DFT results

ordered In₀.₅Ga₀.₅AlO₃ (R3, no. 146) / PBEsol / volume: 10.3 Å³ per atom
α-quartz GeO2 (P3221), (0001) surface, 9.6 Å film / r2SCAN (remark: doubtful: it includes the strain energy of another functional's geometry) / surface energy: 0.59 J/m²
intermetallic MgCu (P4mm, no. 99), (110)-oriented surface, 8.8 Å thin film / r2SCAN / work function: 3.91 eV
calcium copper phosphide (CaCuP) (P6₃/mmc, no. 194), (112̄0)-oriented surface, 4.0 Å thin film / optB88-vdW / ionization potential: 3.75 eV